a-Ga-Zn-O (cation ratio Ga:Zn = 2:1), Zn atom (bonded to 4 O; 3.68 Å from the defect) at an O vacancy (charge 0; the missing O was bonded to 3 Ga; nearest metals Ga at 1.3 Å, Ga at 1.8 Å, Ga at 2.9 Å, Zn at 3.4 Å and Ga at 3.5 Å) / DFT-r2SCAN (remark: not checked against measurements; a learned potential made the glass; includes a lasting rearrangement of the glass; with the core hole its sign may differ) / initial-state contribution to the Zn 1s binding energy shift from the average over Zn atoms in the defect-free film: -0.53 eV / Zn 1s binding energy shift in the initial-state approximation, relative to the same atom without the defect: -0.26 eV
β-Si3N4 (P63/m), Re on Si's site, charge +2, spin 1/2, about Cs symmetry, nucleus: Si with 4 N at 1.71 to 1.77 Å, 3.05 Å from the atom with the most spin / DFT-HSE06 / Voronoi atomic spin population ρ: 0.012 electrons / Ns↑ − Ns↓ in the atom's PAW sphere: 0.004 electrons / p-orbital spin population in the atom's PAW sphere: 0.007 electrons / d-projected spin magnetization within the atom's PAW sphere: 0.002 electrons
amorphous In₂O₃, O atom (neighbours In at 2.14 Å (which has 5 O), In at 2.21 Å (6 O), In at 2.37 Å (6 O), In at 2.46 Å (5 O), In at 2.65 Å (4 O); 2.51 Å from the defect) at an O vacancy holding one H (charge 0; as H on metal; the missing O was bonded to 4 In; nearest metals In at 2.4 Å, In at 2.5 Å, In at 2.5 Å, In at 2.5 Å and In at 2.6 Å) / DFT-r2SCAN (remark: a learned potential made the glass; it may ionize in a larger cell; this form is never the stable one in HSE06) / Ns↑ − Ns↓ in the atom's PAW sphere: 0.006 electrons / p-orbital spin population in the atom's PAW sphere: 0.083 electrons
short-circuited Mo(110)/wurtzite Al₀.₆₇Sc₀.₃₃N(0001)/Mo(110) capacitor, 8 cation planes thick, ordered alloy with zigzag chains of the rarer cation, bcc Mo strained to fit the film, abrupt single-domain model, with 1 N removed and 1 O added for each outermost cation at its top interface, polarized toward the top interface / LDA on r2SCAN+rVV10 geometries (remark: not checked against measurements) / electric field across the film thickness (negative when opposing the polarisation): 0.0 MV/cm
θ-CuAl₂(101), Al/Cu-terminated, covered by an atomic F adlayer, lateral cell area: 1.41 nm² / rev-vdW-DF2 (remark: not checked against measurements) / average formation energy per adsorbate with respect to F₂ gas, 0.7 adsorbates/nm²: -4.26 eV
diffusion of the pair of substitutional P and a vacancy on Co sites along the Σ5 (310)[001] symmetric tilt grain boundary in fluorite CoSi2 / RPBE (remark: not checked against measurements; the defect's lowest form includes an antisite, and might come apart; a path might leave an antisite behind; a lower path may exist) / migration barrier Em, [001] direction: 3.74 eV / migration barrier Em, [13̄0] direction: 4.31 eV / lowest-direction migration energy relative to bulk: 1.79 eV / migration barrier in the easiest direction minus the bulk's, plus the segregation energy: -0.56 eV
anatase TiO2 (I41/amd), Sc on Ti's site, net spin 1 μB at charge 0 and 0 μB at charge -1 / DFT-r2SCAN (remark: the same atoms are lower as another defect; the host also self-traps holes; such energies were too low in their lab check) / optical ionization energy (vertical) for hole detrapping from charge 0: 1.25 eV
bare (0001)-oriented ruthenium surface, C atom (bonded to 2 H, N and C) of intact adsorbed HNEtMe, areal coverage of 0.99 per square nanometer / PBEsol ΔSCF on r2SCAN+rVV10 geometries (remark: its lab check passed, but had no case like this) / C 1s binding energy (referenced to the Fermi level, calibrated to one measured line): 285.65 eV
cubic RuSi (Pm3̄m), vacancy-assisted K migration, substituting for Ru, as a complex with a vacant Ru site / DFT-r2SCAN (remark: not checked against measurements; an upper bound; activation energies built on it missed their lab check) / migration barrier in all three dimensions: 3.21 eV / E_saddle,max (solute hops) − E_min (solute–vacancy pair): 0.09 eV
process S(O)₂(OH)(OOH) + GeH₃(GeH₃) → H₂SO₄ + GeH₂(OH)(GeH₃) in the aqueous phase, undissociated solutes at 1 mol L⁻¹ in pure water, no explicit solvent molecules / ωB97M-V/SMD//B3LYP-D4 (remark: checked against only a few measurements) / ΔrG(25 °C): -375.6 kJ/mol / reaction energy (electronic, no ZPE or thermal corrections): -381.7 kJ/mol
cyclo[CH(SiCl₃)CHCHCHCH](ads) → C5H5(ads) + SiCl₃(ads) over Si/Ti-terminated Ti₅Si₃ (0001) / harmonic transition-state theory on rev-vdW-DF2 (remark: this method missed its lab check on barriers; the program warned about an electronic state; only an estimate, as no saddle converged; further bonds break past the saddle) / log₁₀ of the forward rate constant kf (s⁻¹) at 200 °C: 9.6 / log₁₀ of the forward rate constant kf (s⁻¹) at 300 °C: 10.3 / log₁₀ of the forward rate constant kf (s⁻¹) at 400 °C: 10.8 / log10 of the reverse rate constant in s⁻¹ at 300 °C, per site at unit coverages: -11.9 / log10 of the reactive sticking coefficient at 300 °C: 0.0
second activated complex formed as H₃PO₄ splits the hafnium–oxygen bond of HfF₃-OHf(OH)₃ (a cluster mimicking HfO₂) in aqueous solution, 3 further explicit waters, etchant at 1 mol/L, a path on which the metal first binds the new group; at this point: H transfer / ωB97M-V/SMD//B3LYP-D4 / Wiberg bond index of the Hf–O bond to the leaving group: 0.55 / IAO charge on the central Hf atom: 1.84 e / IAO charge on the leaving O: -0.84 e